Calculated properties

Calculations on the second intermediate in the aqueous cleavage of the Si-O bond of SiF3-OGa(OH)2(H2O) (a cluster model of a silicate of Ga) by OH⁻ (3 further explicit waters, etchant at 1 mol/L, associative path; at this point: adduct) with ωB97M-V/SMD//B3LYP-D4 yield a Wiberg bond order (WBO) of the silicon–oxygen bond to the leaving group of 0.77, a net atomic charge of the silicon centre from intrinsic atomic orbitals of 1.97 e and a q_IAO(leaving O) of -1.02 e.
With r2SCAN on HSE06 geometries, we obtain for a nearest-neighbor Mg_Zr–Nb_Zr pair in monoclinic zirconia (charge -2, spin 1/2, about C1 symmetry, nucleus: Zr with 7 O at 2.06 to 2.28 Å, 3.44 Å from the atom with the most spin) (remark: hardly checked against measurements for such a metal; the isotropic part is numerically unsure by about 3 MHz; the isotropic part lacks core polarization; in a test radical the isotropic part was over 25% off the all-electron value) an isotropic hyperfine parameter a for zirconium-91 of -9.79 MHz.
Calculations on a knocked-on arsenic atom in aluminum arsenide (F-43m) (bonded to 4 Al, 144-atom cell at 0 K, kicked along [0.75 0.4 1], 54° from pointing at a bonded neighbour, on a line that passes 1.4 Å from the As atom 3.8 Å ahead, one trajectory after a recoil of 17.2 eV) with r2SCAN molecular dynamics yield an excess potential energy over the defect-free crystal at t = 60.27 fs of 9.94 eV, an excess potential energy over the defect-free crystal at t = 92.13 fs of 11.30 eV, an excess potential energy over the defect-free crystal at t = 134.41 fs of 13.86 eV, an excess potential energy over the defect-free crystal at t = 201.93 fs of 12.80 eV, an excess potential energy over the defect-free crystal at t = 304.2 fs of 12.44 eV and an excess potential energy over the defect-free crystal at t = 450.29 fs of 11.86 eV.
With r2SCAN+rVV10, we obtain for the etch step (*Si)(*SiF)2SiF + F2(g) → (*Si)(*SiF)SiF2 + *SiF2 (F2 breaking the Si-Si chain bond) on Si(110), with one F on each top Si atom (1.25 nm² cell) a Si-F bond length at the saddle point, shorter of two new bonds of 2.87 Å, a Si-F bond length at the saddle point, longer of two new bonds of 3.74 Å, a scissile F–F bond length in the transition-state geometry of 1.47 Å and a scissile Si–Si bond length in the transition-state geometry of 2.38 Å.
With harmonic transition-state theory on optB88-vdW//rev-vdW-DF2, we obtain for AlH₃Br* → AlH₂Br* + H* on D0₂₃-ZrAl₃(110), Al-terminated (remark: the same calculation in rev-vdW-DF2 missed its lab check on barriers) a decadic logarithm of the forward rate coefficient in s⁻¹ at 200 °C of 12.6, a decadic logarithm of the forward rate coefficient in s⁻¹ at 300 °C of 12.7, a decadic logarithm of the forward rate coefficient in s⁻¹ at 400 °C of 12.8 and a 300 °C reverse rate constant per site at unit coverages, log10(k/s⁻¹) of 10.1.
Calculations on a Si atom (bonded to 1 O at 1.61 Å and 3 N at 1.69 to 1.82 Å; bonded to the added O; 2.3 Å into the amorphous Si3N4 from the interface) at interstitial O (charge -2; 2.6 Å into the amorphous Si3N4 from the interface) in a stack of SiO₂/Si₃N₄ stack with r2SCAN ΔSCF on HSE06 geometries (remark: atoms' shifts narrowly missed their lab check; one small model of the interface; the frozen core made Si's shifts 12% too large in test molecules) yield a Si 2p BE shift vs. the same atom without the defect of -1.42 eV.
With PBEsol ΔSCF on r2SCAN+rVV10 geometries, we obtain for an F atom (bonded to 3 Pd of the surface) of reacted NF3 (split into F2N (on Pd) and F (on Pd)) on bare Pd(111) slab (coverage 0.95 per nm²) (remark: not checked against measurements; other products may be lower) a F 1s binding energy shift relative to F bonded to N in gas-phase NF₃ (work function of the adsorbate-free surface added) of -7.22 eV.
Calculations on an O vacancy with added 2 H near the interface of amorphous Al2O3 on ZnO(11-20) (0.5 Å into the amorphous Al2O3 from interface 1) with HSE06 hybrid DFT (remark: one site in one model; a lower structure may be missing; not checked against measurements) yield a total binding energy with respect to 2 isolated H atoms (positive = stable), with the charge state held at +2 of 5.21 eV, an Eb(2 H), free-atom reference, positive if bound, EF = E_VBM + Eg/2 of ZnO of 5.21 eV and an Eb(2 H), free-atom reference, positive if bound, EF at EC(ZnO) of 5.21 eV.
Calculations on an O atom (bonded to 2 In, 1 Ga and 1 Zn; 3.03 Å from the defect) at interstitial H (charge -1; as H on metal; nearest metals Zn at 1.7 Å, Zn at 1.7 Å, Zn at 2.5 Å, Zn at 2.7 Å and In at 3.0 Å) in amorphous oxide with a metal composition of In:Ga:Zn = 2:1:3 with HSE06 on r2SCAN geometries (remark: such values missed their lab check; a learned potential made the glass; usually not the lowest form at this charge; includes a lasting rearrangement of the glass) yield a nuclear quadrupole coupling constant C_Q of ¹⁷O of 2.15 MHz.
Calculations on a nearest-neighbor C_S–Cl_S pair in molybdenite (molybdenum disulfide) (P6₃/mmc) (2H polytype, at the measured lattice, charge +1, atom: Cl with 3 Mo at 2.52 Å, 1 C at 2.72 Å and 6 S at 3.20 to 3.21 Å, part of the defect) with r2SCAN meta-GGA yield a QTAIM atomic charge of Cl in the ground state of -0.48 e.
Calculations on a polar Pca2_1 Hf₀.₅Zr₀.₅O₂(001) slab between the (110) faces of two tungsten electrodes shorted together (8 cation planes thick, ordered alloy, bcc W strained to fit the film, abrupt single-domain model, polarization counted from cubic fluorite, polarized from bottom to top, with one added H atom between cation planes 3 and 4 from the bottom, one per 79 Å², neutral cell, planes counted from the interface that the polarization points away from) with r2SCAN+rVV10 (remark: not checked against measurements) yield a layer-resolved density of states at EF for cation layer 7 of 0.0081 per eV per cation and a layer-resolved density of states at EF for cation layer 8 of 0.22 per eV per cation.
With r2SCAN ΔSCF on r2SCAN+rVV10 geometries, we obtain for an N atom (in C8H25N4Sn; bonded to 2 C and Sn, and to Hf of the surface) of reacted Sn(NMe2)4 (turned into C8H25N4Sn (with H from the slab, on Hf and N)) on aminated monoclinic HfO2(001), with 3.8 bridging NH2 and 3.8 bridging OH per nm² (coverage 0.95 per nm²) (remark: not checked against measurements; the surface is metastable, as it has a lower form; other products may be lower) a N 1s XPS peak shift in binding energy, referenced to the N site bonded to 2 C and Sn in the gas-phase TDMASn precursor of -0.98 eV, an initial-state contribution to ΔEB(N 1s), referenced to the N site with one Sn and 2 C neighbors in Sn[N(CH3)2]4(g) of 0.25 eV and a final-state (screening) part of the N 1s shift relative to N bonded to 2 C and Sn in gaseous Sn(NMe2)4 of -1.23 eV.
With rev-vdW-DF2 on r2SCAN+rVV10 geometries, we obtain for the reaction Si-H + HBr → Si-Br + H2 of one molecule with one Si-H bond in amorphous Si:H at 10 at.% H concentration (cell composition H₁₂Si₁₀₈) (mean over 2 typical bonds) (remark: barely checked against measurements; a learned potential made the glass; some cells of the glass have a lower form; probably about 0.2 eV too low, to judge by coupled cluster on molecules; the molecule may have easier ways to react) a barrier height ΔE‡ relative to the infinitely separated molecule and glass of 1.03 eV.
Calculations on an O atom (bonded to 3 Ga; 2.77 Å from the defect) at an O vacancy (charge 0; the missing O was bonded to 2 Ga and 1 Zn; nearest metals Ga at 1.6 Å, Ga at 1.9 Å, Zn at 2.6 Å, Ga at 3.0 Å and Ga at 3.1 Å) in amorphous oxide with a metal composition of In:Ga:Zn = 1:2:1 with r2SCAN meta-GGA (remark: not checked against measurements; a learned potential made the glass; with the core hole its sign may differ) yield an initial-state O 1s binding energy relative to the average for oxygen in the defect-free film of 0.54 eV and a ΔEB(O 1s, initial state) with respect to the same site in the defect-free cell of 0.27 eV.
With r2SCAN+rVV10, we obtain for the reaction Al* + F* + CF3COOH(g) → Al(CF3COO)* + HF(g) at a top Al atom (originally bonded to 6 F) on 6-fold site of α-AlF₃(01-12) (1.92 nm² cell) (remark: not checked against measurements) a reaction energy ΔE for taking up the ligand of -1.06 eV.
With PBEsol (partly with r2SCAN force constants) + T-matrix, we obtain for Au_Al in α-alumina (charge -2, Au relaxed off the site) (remark: not checked against measurements; the defect's scattering is probably a little low; a charged defect's resonance can depend on the cell's size) a frequency of the lowest phonon-scattering resonance, sharp or broad, determined from scattering phase shifts of 2.2 THz.
Calculations on the aqueous conversion of [TiO(C2H6O2)(H2O)3]²⁺ (distorted octahedral, singlet, ligand bound by 2 alcohol OH, protonated at coordinated alcohol O ×2) to [TiO(C2H6O2)(H2O)4]²⁺ (octahedral, singlet, ligand bound by 1 alcohol OH, protonated at alcohol O and coordinated alcohol O) (balanced by liquid water; ligand, in any protonation state: ethylene glycol) with PBE0-D3(BJ)/SMD//B3LYP-D4 with no outer waters (remark: not checked against measurements) yield a standard Gibbs free energy change at 25 °C of 12.5 kJ/mol.
With binary-encounter-Bethe (BEB) theory on G0W0 levels//ωB97X-D3(BJ), we obtain for gaseous GaMe2(OH) (name: hydroxodimethylgallium) (remark: not checked against measurements) a Maxwellian EII rate coefficient at kT_e = 2 eV of 2.1e-16 m³/s, a Maxwellian EII rate coefficient at kT_e = 3 eV of 1.9e-15 m³/s, a Maxwellian EII rate coefficient at kT_e = 5 eV of 1.4e-14 m³/s and a Maxwellian EII rate coefficient at kT_e = 10 eV of 7.5e-14 m³/s.
Calculations on monoclinic (P21/c) ZrO2 with Ga on 6.25% of the cation sites and compensating vacancies on 1.56% of the O sites (clamped to the polar phase's (001) plane at +1% biaxial strain, in its own lowest orientation, one quasi-random Zr30Ga2O63 cell) with HSE06 on r2SCAN+rVV10 geometries (remark: not checked against measurements) yield an energy difference from the polar Pca2_1 film, E − E_film(Pca2_1) of -61.5 meV per formula unit.
With r2SCAN with HSE06 band edges, we obtain for Sn_Zn in sphalerite (zinc sulfide) (with the pure elements as reservoirs) (remark: not checked against measurements) a ΔHf (EF = E_VBM + Eg/2) of 2.64 eV and a q minimizing the formation energy E_f(q) at EF = Eg/2 above the VBM of 1 e.
With spin-polarized r2SCAN+rVV10 on geometries relaxed without spin, we obtain for a polar Pca2_1 ZrO₂(001) slab between the (110) faces of two tungsten electrodes shorted together (8 cation planes thick, bcc W strained to fit the film, abrupt single-domain model, polarization counted from cubic fluorite, with 1 O removed for each outermost cation at its top interface) (remark: not checked against measurements) an energy difference between polarization states (up minus down) of 0.43 J/m2.
With LAK on r2SCAN geometries, we obtain for an O atom (bonded to 1 In, 1 Ga and 2 Zn; 3.12 Å from the defect) at an O vacancy holding one H (charge -1; as H on metal; the missing O was bonded to 1 In, 1 Ga and 2 Zn; nearest metals Zn at 1.3 Å, Ga at 1.9 Å, Zn at 1.9 Å, In at 2.6 Å and Ga at 3.2 Å) in non-crystalline InGaZnO₄ formed by cooling at 3 kelvin per picosecond (remark: such values missed their lab check; a learned potential made the glass; it may ionize in a larger cell; metals trap two of the electrons, and in HSE06 such forms are almost never as stable as charge +1) a nuclear quadrupole coupling constant C_Q of ¹⁷O of -1.28 MHz.
Calculations on vacant O site near the boundary between non-crystalline ZrO₂ and non-crystalline SiO₂ (2.7 Å into the amorphous SiO2 from interface 2, at a site bonded to 2 Si) with TASK (remark: one site in one model; a metastable level in HSE06; not converged with the cell's size; the same calculation in HSE06 missed its lab check) yield a thermodynamic transition level ε(+2/+1) relative to the valence band maximum of amorphous ZrO₂ of 2.77 eV and a thermodynamic transition level ε(+1/0) relative to the valence band maximum of amorphous ZrO₂ of 1.53 eV.
With rev-vdW-DF2, we obtain for the reaction SiIOCH(CH₃)₂* → CH₃CH(CH₃)O* + SiI* on Si/Ti-terminated C54-TiSi₂(131) (axes a < b < c) (remark: this method missed its lab check) a forward activation barrier from the adsorbed reactant of 0.39 eV.